Calculated properties

| formula | space group | functional | c44 [GPa] | Poisson's ratio (Voigt–Reuss–Hill average) | longitudinal wave speed c_L in a polycrystal [km s⁻¹] | transverse wave speed c_T in a polycrystalline solid [km s⁻¹] | θ_D from the mean sound velocity [K] |
|---|---|---|---|---|---|---|---|
| MgY2HfO6 | R3, rhombohedral | SevenNet-l3i5 (machine-learned potential) | 63.34 | 0.285 | 5.949 | 3.263 | 460.0 |
| Sr2In | P-62m, hexagonal | HSE12 | 18.24 | 0.233 | 3.238 | 1.911 | 183.1 |